WMoSe2S2 [P-6m2]; r2SCAN+rVV10; W 5d orbital occupancy per atom 5.0; occupied W 5d band centre relative to the VBM -3.03 eV; Mo 4d orbital occupancy per atom 5.1; occupied Mo 4d band centre relative to the VBM -3.84 eV; Se 4p orbital occupancy per atom 4.2; occupied Se 4p band centre relative to the VBM -3.57 eV
Ni5Pt6Sb [Immm, orthorhombic]; r²SCAN; Ni 3d orbital occupancy per atom 8.7; occupied Ni 3d band centre relative to EF -1.99 eV; Pt 5d orbital occupancy per atom 9.0; occupied Pt 5d band centre relative to EF -3.72 eV; Sb 5s orbital occupancy per atom 1.6; occupied Sb 5s band centre relative to EF -10.75 eV
Cs3RbAg2F9 [P-3m1, trigonal]; r²SCAN; F 2p orbital occupancy per atom 5.7; occupied F 2p band centre relative to the VBM -2.81 eV
1T-PdSe2; r2SCAN+rVV10; Pd 4d orbital occupancy per atom 8.7; occupied Pd 4d band centre relative to EF -4.01 eV; Se 4p orbital occupancy per atom 4.3; occupied Se 4p band centre relative to EF -3.59 eV
La2Co4InGe3 [P-4m2]; r²SCAN; La 5d orbital occupancy per atom 2.3; occupied La 5d band centre relative to EF -2.51 eV; La 4f orbital occupancy per atom 0.2; occupied La 4f band centre relative to EF -1.60 eV; Co 3d orbital occupancy per atom 7.8; occupied Co 3d band centre relative to EF -2.20 eV
Ti3NbO8 [C2/m, monoclinic]; r2SCAN+U; Ti 3d orbital occupancy per atom 1.9; occupied Ti 3d band centre relative to the VBM -5.16 eV; Nb 4d orbital occupancy per atom 2.5; occupied Nb 4d band centre relative to the VBM -6.20 eV; O 2p orbital occupancy per atom 4.9; occupied O 2p band centre relative to the VBM -4.88 eV
Zr3Ru2Zn [P4/mmm, tetragonal]; r²SCAN; Zr 4d orbital occupancy per atom 3.1; occupied Zr 4d band centre relative to EF -2.57 eV; Ru 4d orbital occupancy per atom 7.4; occupied Ru 4d band centre relative to EF -2.84 eV; Zn 3d orbital occupancy per atom 9.9; occupied Zn 3d band centre relative to EF -7.44 eV
Zr5Ga6 [Cmmm, orthorhombic]; r²SCAN; Zr 4d orbital occupancy per atom 3.0; occupied Zr 4d band centre relative to EF -1.56 eV; Ga 4s orbital occupancy per atom 1.0; occupied Ga 4s band centre relative to EF -6.89 eV; Ga 4p orbital occupancy per atom 2.4; occupied Ga 4p band centre relative to EF -2.68 eV
InPO4 [Pnma]; r²SCAN; In 5s orbital occupancy per atom 0.5; occupied In 5s band centre relative to the VBM -5.96 eV; In 5p orbital occupancy per atom 0.7; occupied In 5p band centre relative to the VBM -4.39 eV; P 3p orbital occupancy per atom 1.0; occupied P 3p band centre relative to the VBM -4.86 eV
Hf5Zr5Sn6 [Amm2]; r²SCAN; Hf 5d orbital occupancy per atom 3.2; occupied Hf 5d band centre relative to EF -1.97 eV; Zr 4d orbital occupancy per atom 3.0; occupied Zr 4d band centre relative to EF -1.74 eV; Sn 5s orbital occupancy per atom 1.3; occupied Sn 5s band centre relative to EF -8.20 eV
Rh2WO6 [P42/mnm, tetragonal]; r²SCAN; Rh 4d orbital occupancy per atom 7.2; occupied Rh 4d band centre relative to EF -2.95 eV; W 5d orbital occupancy per atom 3.1; occupied W 5d band centre relative to EF -6.06 eV; O 2p orbital occupancy per atom 4.8; occupied O 2p band centre relative to EF -5.03 eV
V2Rh5Ge [Pbam, orthorhombic]; r²SCAN; V 3d orbital occupancy per atom 3.7; occupied V 3d band centre relative to EF -2.53 eV; Rh 4d orbital occupancy per atom 8.3; occupied Rh 4d band centre relative to EF -3.21 eV; Ge 4s orbital occupancy per atom 1.3; occupied Ge 4s band centre relative to EF -10.16 eV
Fe2Ti3W(PO4)6 [P1, triclinic]; r2SCAN+U; Fe 3d orbital occupancy per atom 6.2; occupied Fe 3d band centre relative to the VBM -4.65 eV; Ti 3d orbital occupancy per atom 1.9; occupied Ti 3d band centre relative to the VBM -5.56 eV; W 5d orbital occupancy per atom 3.9; occupied W 5d band centre relative to the VBM -3.05 eV
NaBa4Mn2O9 [P321, trigonal]; r2SCAN+U; Ba 5p orbital occupancy per atom 5.9; occupied Ba 5p band centre relative to EF -10.58 eV; Mn 3d orbital occupancy per atom 4.8; occupied Mn 3d band centre relative to EF -3.45 eV; O 2p orbital occupancy per atom 5.1; occupied O 2p band centre relative to EF -1.74 eV
Ca8AgZn2 [C2/m]; r²SCAN; Ag 4d orbital occupancy per atom 9.9; occupied Ag 4d band centre relative to EF -4.86 eV; Zn 3d orbital occupancy per atom 10; occupied Zn 3d band centre relative to EF -7.02 eV
C14H14F2N2NiO10S2 [P-1, triclinic]; r2SCAN+rVV10; F 2p orbital occupancy per atom 5.2; occupied F 2p band centre relative to the VBM -6.11 eV
Sr2MgO2Cl2 [I4/mmm, tetragonal]; r²SCAN; O 2p orbital occupancy per atom 5.5; occupied O 2p band centre relative to the VBM -1.44 eV; Cl 3p orbital occupancy per atom 5.7; occupied Cl 3p band centre relative to the VBM -3.43 eV
Y2AgAu3Al4 [P-4m2, tetragonal]; r²SCAN; Al 3p orbital occupancy per atom 2.5; occupied Al 3p band centre relative to EF -3.22 eV
C7H3CdNO4 [P21/c]; r2SCAN+rVV10; Cd 4d orbital occupancy per atom 10; occupied Cd 4d band centre relative to the VBM -5.99 eV; C 2p orbital occupancy per atom 2.5; occupied C 2p band centre relative to the VBM -5.23 eV; O 2p orbital occupancy per atom 4.8; occupied O 2p band centre relative to the VBM -2.91 eV
Cs3MnCl5 [I4/mcm]; r2SCAN+U+rVV10; Cs 5p orbital occupancy per atom 6.0; occupied Cs 5p band centre relative to the VBM -6.33 eV; Mn 3d orbital occupancy per atom 5.2; occupied Mn 3d band centre relative to the VBM -2.33 eV; Cl 3p orbital occupancy per atom 5.7; occupied Cl 3p band centre relative to the VBM -1.40 eV
Ba3YBi2O9 [P-3m1, trigonal]; r²SCAN; Ba 5p orbital occupancy per atom 5.9; occupied Ba 5p band centre relative to EF -12.71 eV; Y 4d orbital occupancy per atom 1.3; occupied Y 4d band centre relative to EF -3.82 eV; Bi 6s orbital occupancy per atom 1.1; occupied Bi 6s band centre relative to EF -9.66 eV
BaY2S4 [Pnma, orthorhombic]; r2SCAN+rVV10; Ba 5p orbital occupancy per atom 6.0; occupied Ba 5p band centre relative to the VBM -11.91 eV; Y 4d orbital occupancy per atom 1.7; S 3p orbital occupancy per atom 5.0; occupied S 3p band centre relative to the VBM -1.69 eV
C24H16Cl2Cu2N2O2 [P-1, triclinic]; r2SCAN+rVV10; N 2p orbital occupancy per atom 3.4; occupied N 2p band centre relative to the VBM -6.14 eV; H 1s orbital occupancy per atom 0.7; occupied H 1s band centre relative to the VBM -7.17 eV; Cu 3d orbital occupancy per atom 9.8; occupied Cu 3d band centre relative to the VBM -1.01 eV
Na2SrZn2O4 [C2/m, monoclinic]; r²SCAN; Zn 3d orbital occupancy per atom 9.9; occupied Zn 3d band centre relative to the VBM -5.02 eV; O 2p orbital occupancy per atom 5.3; occupied O 2p band centre relative to the VBM -1.61 eV